First-principles data

N occupying the oxygen site in amorphous 1:2:1 In-Ga-Zn oxide, O site with bonds to Ga (1.84, 1.87 Å) and Zn (2.33 Å) before defect formation, ε_F at the CBM, μ = ½E(N2) and ½E(O2) by r2SCAN (remark: a learned potential made the glass; not checked against measurements, and a related check on crystals missed; a single hole may be bound too weakly; one site in one model) -> charged-state formation energy (q = 0) 4.35 eV
germanium vacancy close to the interface between SiO2 and Si0.75Ge0.25(001) strained to the Si lattice constant, 6.3 Å into the Si0.75Ge0.25 from interface 1, at a site bonded to 1 Ge + 3 Si, Fermi level at the VBM of Si0.75Ge0.25, against Ge by HSE06 (remark: one site in one model; not checked against measurements) -> ΔH_f (q = 0) 3.90 eV, ΔH_f (q = -1) 4.27 eV